Hf3Ru6InGa2 (Immm) was studied in MACE-MPA-0 (machine-learned potential), where its bulk modulus equals 202 GPa.

Within r2SCAN meta-GGA, CGeSc3 (No. 221) is found to have a density of states within about 0.4 eV of the Fermi level of 0.434 states/eV per atom and a highest zone-centre vibration of the computed cell of 579.8 cm⁻¹.